First-principles data

HSE06 run on rhombohedral MgPd3In3 in R-3m, Ag-for-In substitution, 1 out of 12 finished: DOS within ~0.4 eV of E_F = 0.321 states/eV per atom
rev-vdW-DF2 run on gray As in R-3m, Pb substituting for As, under +2.4% of biaxial strain in the (0001) plane, 12.5% Pb finished: a = 3.907 Å, mean distance between the dopant and its 3 nearest neighbours = 2.802 Å, volume change per atom = 8.601 %
PBEsol run on hexagonal Ti2Pd2InGa in P-6m2, neutral vacancy on the In sublattice, 36-atom host supercell, chemical potentials taken from the elemental phases finished: defect formation enthalpy ΔH_f = 1.29 eV
HSE06 run on MnFe2Co in Pmm2 finished: calculated bandgap = 0.00 eV
r2SCAN+D3(BJ) run on orthorhombic ScBiO3 in Pnma, (100) surface, thickness t = 5.8 Å finished: calculated bandgap = 2.78 eV
rVV10 run on V2CS2 in P-3m1, sheet, 2 layers finished: energy of cleavage = 0.49 J/m2
PBEsol run on trigonal UPdIn in P31m, neutral In antisite on the Pd site (next to 6 In and 3 U), 27-atom host supercell, chemical potentials taken from the elemental phases finished: defect formation enthalpy ΔH_f = 1.92 eV
r²SCAN run on tetragonal Hf2TiCrN4 in I-4m2 finished: DOS within ~0.2 eV of E_F = 0.374 states/eV per atom, spin polarisation near the Fermi level = 21.31 %, maximum site-projected spin moment = 2.795 μB
r2SCAN+D3(BJ) run on tetragonal TiRuRhZn in P4mm, neutral Zn antisite on the Ru site, 32-atom simulation cell finished: DOS within ~0.4 eV of E_F = 0.396 states/eV per atom
r2SCAN+D4 run on LuSbI6 in C2, sheet, 3 layers finished: EA = 3.56 eV
PBEsol run on tetragonal MgZrZn2 in P4/mmm, (110) surface, thickness t = 6.5 Å finished: γ_surf = 1.35 J/m2
MACE-MPA-0 (machine-learned potential) run on monoclinic Ba2CaAg2S4 in C2/m finished: bulk modulus K = 45 GPa